Computed values

## ruthenium tetroxide in C2/c, no. 15, at 3 gigapascals
TASK results
remark: doubtful
reciprocal of the direction-averaged inverse hole effective mass: 2.485 m₀

## Hf5Fe4Ga in P4/mmm, no. 123
DFT (LDA) results
K_0: 179 GPa

## ZrTiZnGa in I-4m2, no. 119, (001) in-plane biaxial strain of -1.2%
PET-OMat-S (machine-learned potential) results
average volume per atom: 17 Å³/atom

## MgSc2SiSe6 in R-3
DFT-PBEsol results
wavenumber of the lowest-lying optical phonon at the Brillouin zone centre (negative if imaginary): 74.83 1/cm

## Au5Al2 in C2/c, no. 15, in the Cd5Al2 lattice
MGGAC results
mean density of states in a window of roughly ±0.4 eV centred on E_F: 0.332 states/eV per atom

## Ba2Mo2NO5 in P4/mmm, no. 123
DFT (LDA) results
mean density of states in a window of roughly ±0.2 eV centred on E_F: 0.257 states/eV per atom

## AlGa4Sb3As2 in R3m, no. 160
r2SCAN-L results
computed E_g: 0.0 eV

## BaIn4Bi2 in C2/m
DFT-PBEsol results
mean density of states in a window of roughly ±0.2 eV centred on E_F: 0.477 states/eV per atom